Simulation summary

Formula & Space group & System & Theory & Electron affinity (EA) [eV] \\
\hline
RhTeBr & P2$_{1}$/m, monoclinic & nanosheet, 1-layer & HSE06+D3 & 5.17 \\